DFT results

formula, space group, case, functional, result
Al, Fm-3m, "atomic carbon adsorbed on the (111) surface, C* on the fcc site in the middle of the terrace (CN = 3 to terrace Al), one adsorbate per 8.5 Å step length, non-reconstructed (332) vicinal slab, 13.1 Å terraces, close-packed B-step with a triangular microfacet", GGA-PBEsol, height relative to the unrelaxed terrace 0.88 Å; nearest C–Al separation 1.91 Å
Ru, P63/mmc, "Mn impurity on the (0001) surface, (01-19) vicinal surface, no reconstruction, A/B step alternation, avg. terrace width 10.5 Å, B step (close-packed edge, triangular microfacet), 1 Mn per 8.1 Å of step length, Mn terrace adatom (fcc site)", GGA-PBEsol, height relative to the unrelaxed terrace 1.91 Å; nearest Mn–Ru separation 2.51 Å
Ir, Fm-3m, "Cu impurity on the (111) surface, surface: vicinal (332) (unreconstructed), step: B (close-packed, triangular microfacet), terrace width: 12.5 Å, line density: 1 Cu/8.1 Å of step, site: substitutional Cu_Ir (top layer, mid-terrace)", GGA-PBEsol, height relative to the unrelaxed terrace 0.01 Å; nearest Cu–Ir separation 2.69 Å
Cu, Fm-3m, "Pb impurity on the (111) surface, (332) vicinal, no reconstruction, step B (close-packed, triangular microfacet), 11.7 Å terraces, Pb_ad on the terrace (fcc hollow), 1 Pb/7.6 Å of step", GGA-PBEsol, height relative to the unrelaxed terrace 2.13 Å; nearest Pb–Cu separation 2.65 Å